{"formula": "elemental sulfur", "sg": "P3_221, No. 154", "xc": "rev-vdW-DF2", "harmonic mean of the directional hole effective masses [m_0]": 0.753}
{"formula": "GaAlSb2", "sg": "Cm", "xc": "DFT-PBE", "harmonic mean of the directional hole effective masses [m_0]": 0.075, "G_VRH [GPa]": 29.03, "E_VRH [GPa]": 72.28}
{"formula": "ordered InSe0.5S0.5", "sg": "P-3m1, No. 164", "xc": "DFT (LDA)", "harmonic mean of the directional hole effective masses [m_0]": 0.123}
{"formula": "HfSn2GeO8", "sg": "P2/m", "xc": "DFT (LDA)", "harmonic mean of the directional hole effective masses [m_0]": 1.650}
{"formula": "ordered In0.75Ga0.25Se", "sg": "Pm, No. 6", "case": "2D sheet, 1-layer", "xc": "PBE+D3", "remark": "doubtful", "harmonic mean of the directional hole effective masses [m_0]": 6.784}
{"formula": "CdInGaS4", "sg": "Ama2, No. 40", "xc": "DFT (LDA)", "harmonic mean of the directional hole effective masses [m_0]": 0.561}
{"formula": "BaPbS2O6", "sg": "P2_1/m, No. 11", "xc": "optB88-vdW", "remark": "doubtful", "harmonic mean of the directional hole effective masses [m_0]": 7.274}
{"formula": "CdI2-type germanium(II) iodide", "case": "2D sheet, 2L", "xc": "rev-vdW-DF2", "remark": "doubtful", "harmonic mean of the directional hole effective masses [m_0]": 1.333}